We ran PBEsol on HSE06 geometries on C on O's site next to interstitial F in monoclinic HfO2 [P21/c] (charge 0, spin 1/2, on the O site with 3 Hf at a mean 2.08 Å, about C1 symmetry, nucleus: Hf with 7 O at 2.09 to 2.27 Å and 1 C at 2.21 Å, 2.21 Å from the atom with the most spin) (remark: a lower, rearranged state exists; the isotropic part lacks core polarization) and found that its isotropic hyperfine coupling constant of ¹⁷⁷Hf is -13.8 MHz and its dipolar ¹⁷⁷Hf hyperfine coupling constant T (A∥ = a_iso + 2T) is 0.44 MHz.